At the DFT-r2SCAN level, Tb5Au2Bi [I4/mcm] shows a ħω_p (intraband, unscreened) of 2.29 eV, a minimum unscreened plasma energy over polarizations of 2.15 eV, an energy of the lowest-lying plasmon of 13.20 eV, a plasmonic FOM (−Re ε/Im ε) at 633 nm of 0.16, a solar absorptivity of the opaque material of 47 % and a visible light transmittance of a 10 nm film of 39 %.